Within r2SCAN, Li substituting for Ga in Ti2GaC MAX phase (P63/mmc) (1 in 8) is found to have a length of lattice vector a of 3.064 Å, a lattice parameter c of 13.48 Å, an average nearest-neighbor distance at the 12-coordinate dopant site of 2.975 Å and a ΔV_atom/V_atom of 0.687 %.

The (112̄0) face of rhombohedral SnGe₃ (R3m) (6.3 Å film, hydrogen-capped) was studied in LDA, where its computed smallest valence-to-conduction band gap at the same k-point equals 1.416 eV.

Ni on the Hf site (Ni(Hf)) in monoclinic HfS₃ (hafnium trisulfide) (P2₁/m) (1 in 8) was studied in r2SCAN+rVV10, where its length of lattice vector a equals 5.087 Å, its lattice parameter b equals 3.587 Å, its lattice parameter c equals 9.049 Å, its average nearest-neighbor distance at the 8-coordinate dopant site equals 2.614 Å and its ΔV_atom/V_atom equals 0.102 %.

Within r2SCAN-L, a (110) film of Ni₃InAl₂ (about 8 Å thick (on the ordered crystal's own axes)) is found to have a work function Φ of 4.58 eV.